Computed values

When F_O in amorphous In-Ga-Zn-O (In:Ga:Zn = 4:2:3) (O site, original bond lengths 1.83 Å (Ga), 2.03 Å (Zn), 2.18 Å (In)) is calculated with HISS (remark: a learned potential made the glass; not checked against measurements; one site in one model), the reaction energy ΔE for V_O (charge 0) + ½F2 → filled site (charge +1) with EF at the conduction band minimum (negative if favourable) is -5.18 eV and the reaction energy ΔE for V_O (charge +2) + ½F2 → filled site (charge +1) with EF at the conduction band minimum (negative if favourable) is -5.79 eV.
We ran HSE06 on r²SCAN geometries on SnO2 (tetragonal, P42/mnm) with 2.08% Cl occupancy of the O site (1.1×10²¹ cm⁻³) (periodic neutral dopants on C2v sites, pristine r2SCAN cell, no SOC) (remark: not checked against measurements) and found that its computed bandgap of the undoped material is 2.828 eV.
When a defect pair of a Ga atom occupying an In lattice site and a vacant In site in bixbyite In2O3 (charge -3, on the In site with 6 O at 2.18 Å and the In site with 6 O at 2.13 to 2.23 Å, atom: O with 1 Ga at 1.87 Å and 2 In at 2.12 to 2.15 Å, 1.9 Å from the defect) is calculated with PBEsol ΔSCF on r²SCAN geometries (remark: such values missed their lab check), the O 1s core-level shift relative to the perfect crystal is -1.61 eV.
When a layer of atomic O on the Al-terminated Al3Ta(110) surface (4.3 × 10¹⁴ O atoms/cm²) is calculated with RPBE on rescaled rev-vdW-DF2 geometries (remark: the same calculation in rev-vdW-DF2 missed its lab check on pure metals), the mean adsorption energy per O atom (O taken from gaseous H2O minus H2, negative if exothermic) is -1.32 eV.
We ran CCSD(T)//ωB97X-D3(BJ) on the unimolecular gas-phase decomposition of Ir(NH2)3 to Ir(NH2)2 + NH2 (remark: not checked against measurements; includes a large, rough spin-orbit shift) and found that its ΔE_diss(0 K) is 3.35 eV.
When P at an interstitial site in Ta in Im-3m is calculated with DFT (PBEsol) (remark: not checked against measurements), the formation energy above that of the most favorable P site is 0.88 eV.
We ran RPBE on r²SCAN+rVV10 geometries on one K atom on a substrate-free 1H-WSe2 single layer with an isolated Se vacancy in the upper atomic plane of Se (remark: the same calculation in r2SCAN+rVV10 missed its lab check) and found that its Eb at the lowest-energy site, relative to the free atom (positive = bound) is 1.66 eV, its ETS − E_free atom for penetration through the sheet is 7.01 eV, its energy at the most stable site relative to an adatom on the pristine sheet is -1.20 eV and its energy at the through-sheet saddle point with respect to an adatom on the defect-free sheet is 7.47 eV.
When the reaction Hf* + F* + Hhfac(g) → Hf(hfac)* + HF(g) at a top Hf atom (originally bonded to already come out onto the surface, 6.3 Å from its site, and has 6 F) on F-terminated m-HfO2(-111) (18.3 F nm⁻²) (restructured surface, 1.31 nm² supercell) is calculated with ωB97M-V//r²SCAN+rVV10 (remark: not checked against measurements; the surface has many rebuilt forms, and lower ones may exist; the surface is metastable, as it has a lower form), the ligand-uptake reaction energy is -0.53 eV.
When a pair of neutral Nb and Ir atoms in vacuum (lowest-lying state found, measured from the free-atom dissociation limit) is calculated with scalar-relativistic LDA (remark: not checked against measurements), the interatomic potential energy U(r) at r = 0.8 Å is 645.4 eV, the interatomic potential energy U(r) at r = 0.9 Å is 380.5 eV and the interatomic potential energy U(r) at r = 1 Å is 225.8 eV.
When the gas-phase ligand-exchange pathway from Ni(acac)2 + AlH3 to NiH(acac) + AlH2(acac) (acac: acetylacetonate) is calculated with PBE0-D3(BJ)//ωB97X-D3(BJ) (remark: not checked against measurements; a ground state's spin is unsure), the enthalpy of reaction at 298 K is -87.6 kJ mol⁻¹.
We ran PBEsol ΔSCF on r²SCAN+rVV10 geometries on a surface Ir atom (bonded to 9 Ir, and to F of the adsorbate; level with the adsorbate-free surface's top heavy atom; one of 3 alike) beside intact adsorbed MoF6 on clean Ir(111) (adsorption density 0.98 nm⁻²) (remark: its lab check passed, but had no case like this; partly dissociated, with a bond stretched by over 18%) and found that its EB(Ir 4f7/2) (EF = 0, calibrated to one experimental line) is 60.70 eV and its Ir 4f7/2 binding energy shift relative to the substrate peak is -0.10 eV.
When a C atom (in C4H10Ga; bonded to 2 H, C and Ga; one of 2 alike) of reacted GaEt3 (split into C4H10Ga (on Co and Si) and C2H5 (on Si)) on bare CoSi2(111), ending in a Si-Co-Si trilayer (coverage 0.91 per nm²) is calculated with r²SCAN ΔSCF on r²SCAN+rVV10 geometries (remark: its lab check passed, but had no case like this; other products may be lower), the EB(C 1s) (EF = 0, calibrated to one experimental line) is 282.87 eV.